First-principles data

An O atom (bonded to 2 In, 1 Ga and 1 Zn; 3.71 Å from the defect) at interstitial H (charge -1; as H on metal; nearest metals In at 1.9 Å, In at 1.9 Å, In at 2.9 Å, Zn at 3.3 Å and Ga at 3.4 Å) in amorphous In-Ga-Zn oxide (In:Ga:Zn = 2:1:1) was studied in r2SCAN (remark: not checked against measurements; a learned potential made the glass; usually not the lowest form at this charge; without the cell's charged background, about 0.2 eV higher per unit of positive charge; with the core hole its sign may differ), where its initial-state contribution to the O 1s binding energy shift from the average over O atoms in the defect-free film equals -0.37 eV and its O 1s binding energy shift without final-state effects, relative to the same atom in the absence of the defect equals 0.09 eV.

the decomposition of surface-bound MoOI to surface-bound MoO and iodine adatom on Mo(110) was studied in rev-vdW-DF2, where its breaking Mo-I bond distance at the TS equals 3.26 angstrom, its absolute value of the transition-state imaginary frequency, frozen slab equals 34 cm-1, its net QTAIM charge on the adsorbate in the transition state equals -1.20 e and its ZPE correction to Ea,fwd equals -0.01 eV.

Within r2SCAN-D4/SMD//B3LYP-D4, the solution-phase oxidation by HO2⁻ of the Si–Si linkage in SiF3–Si(SiH3)3 (a cluster mimicking silicon, with water as solvent) (reactants plus 3 explicit H2O, etchant conc. 1 M, multistep oxidative route) (remark: this method missed its lab check) is found to have a Gibbs free energy barrier at 25 °C (largest rise from the reactants or any preceding minimum) of 19.8 kJ/mol and a log10 of the per-bond transition state theory rate in s⁻¹ at 25 °C in 1 M etchant of 9.3.

Within ωB97M-V//ωB97X-D3(BJ), the gas-phase dissociation AlCl2(OEt) → AlCl(OEt) + Cl (remark: not checked against measurements) is found to have a dissociation energy at 0 K of 5.12 eV.

the CFClI⁻ + I dissociation channel of isolated CFClI2⁻ was studied in ωB97M-V//ωB97X-D3(BJ) (remark: not checked against measurements), where its 0 K dissociation energy equals 1.18 eV.

Within HSE06 on r2SCAN geometries, an O atom (bonded to 3 In; 3.69 Å from the defect) at interstitial H (charge -1; as a hydroxyl; nearest metals Zn at 2.5 Å, In at 2.6 Å, Ga at 2.6 Å, Zn at 2.6 Å and Zn at 2.7 Å) in amorphous In-Ga-Zn oxide (In:Ga:Zn = 2:1:2) (remark: such values missed their lab check; a learned potential made the glass; it may ionize in a larger cell; metals trap two of the electrons, and in HSE06 such forms are almost never as stable as charge +1) is found to have a ¹⁷O quadrupolar coupling constant C_Q of 6.55 MHz.

the gas-phase dissociative electron attachment e⁻ + Ru(PhEt)(dmbd) → Ru(PhEt)⁻ + dmbd (PhEt: ethylbenzene, dmbd: 2,3-dimethylbutadiene) was studied in ωB97M-V//ωB97X-D3(BJ) (remark: not checked against measurements), where its thermodynamic threshold (T = 0 K) equals 3.27 eV.

Within RPBE on rescaled r2SCAN geometries, an isolated 0.64 nm thick (001) slab of titanium disilicide (Fddd) (3-atomic-layer slab, axes chosen so that a < b < c) (remark: this method missed its lab check on elements' work functions) is found to have a workfunction ϕ of 3.69 eV.